{"formula": "orthorhombic cesium manganese scandium telluride CsMnScTe3", "sg": "No. 63", "xc": "r2SCAN+rVV10", "density [g/cm³]": 5.03, "energy above competing phases [meV/atom]": 1, "cohesive energy [eV/atom]": 3.88}
{"formula": "cubic barium hydride BaH2", "sg": "No. 225", "xc": "DFT-r2SCAN", "density [g/cm³]": 3.64, "energy above competing phases [meV/atom]": 41, "cohesive energy [eV/atom]": 2.83, "experimental value": "BaH2 (Pnma): density 4.21 g/cm³ (298 K)"}
{"formula": "tetragonal potassium chromium fluoride KCrF3", "sg": "No. 140", "xc": "r2SCAN+U", "density [g/cm³]": 3.35, "energy above competing phases [meV/atom]": 41}
{"formula": "rock-salt ScSb", "sg": "Fm-3m", "xc": "r2SCAN+rVV10", "density [g/cm³]": 5.50, "cohesive energy [eV/atom]": 4.64, "states at Fermi level [per eV per atom]": 0.146, "experimental value": "cohesive energy 774 kJ/mol, or 4.01 eV per atom (heats of formation)"}